HSE predicts that the La_Zr-H_i complex in tetragonal O4SiZr in I4_1/amd, tetragonal (q = -1, S = 1/2, approximately C1 symmetry) (remark: this charge is never the stable one) has a combined contribution of all hydrogen atoms to the net spin magnetisation of 0.02 electrons, a combined contribution of all lanthanum atoms to the net spin magnetisation of 0.00 electrons, a combined contribution of all oxygen atoms to the net spin magnetisation of 0.21 electrons, a combined contribution of all silicon atoms to the net spin magnetisation of 0.02 electrons and a combined contribution of all zirconium atoms to the net spin magnetisation of 0.75 electrons. PBEsol on HSE06 geometries predicts that the Si_Hf-H_i complex in ferroelectric orthorhombic HfO2 (q = 0, S = 1/2, approximately C1 symmetry) (remark: this charge is never the stable one; the electron may be partly the host's own) has a combined contribution of all hydrogen atoms to the net spin magnetisation of 0.21 electrons, a combined contribution of all hafnium atoms to the net spin magnetisation of 0.05 electrons, a combined contribution of all oxygen atoms to the net spin magnetisation of 0.38 electrons and a combined contribution of all silicon atoms to the net spin magnetisation of 0.36 electrons. DD-PBE0 on HSE06 geometries predicts that the Y_Hf-H_i complex in hafnon (HfO4Si) (q = -1, S = 1/2, approximately C1 symmetry) (remark: this charge is never the stable one) has a combined contribution of all hydrogen atoms to the net spin magnetisation of 0.60 electrons, a combined contribution of all hafnium atoms to the net spin magnetisation of 0.02 electrons, a combined contribution of all oxygen atoms to the net spin magnetisation of 0.38 electrons, a combined contribution of all silicon atoms to the net spin magnetisation of 0.00 electrons and a combined contribution of all yttrium atoms to the net spin magnetisation of 0.00 electrons. r²SCAN on HSE06 geometries predicts that Nb on Zr's site next to interstitial H in monoclinic ZrO2 in P21/c (charge -1, spin 1/2, about C1 symmetry) has a combined contribution of all hydrogen atoms to the net spin magnetisation of -0.01 electrons, a combined contribution of all niobium atoms to the net spin magnetisation of 0.75 electrons, a combined contribution of all oxygen atoms to the net spin magnetisation of 0.18 electrons and a combined contribution of all zirconium atoms to the net spin magnetisation of 0.07 electrons. HSE predicts that La on Hf's site next to interstitial H in HfZrO4 in Pc (polar orthorhombic phase, Hf and Zr in alternate (001) planes, charge -1, spin 1/2, about C1 symmetry) (remark: this charge is never the stable one) has a combined contribution of all hydrogen atoms to the net spin magnetisation of 0.24 electrons, a combined contribution of all hafnium atoms to the net spin magnetisation of 0.06 electrons, a combined contribution of all lanthanum atoms to the net spin magnetisation of 0.04 electrons, a combined contribution of all oxygen atoms to the net spin magnetisation of 0.27 electrons and a combined contribution of all zirconium atoms to the net spin magnetisation of 0.39 electrons.